r2SCAN+rVV10 gives CrPSe4 (space group P-1, #2) a hole mass (along a) of 1.4 m_e, a hole mass (at 19° from b) of 4.7 m_e and a hole mass (at 19° from the normal to the ab plane) of 14 m_e.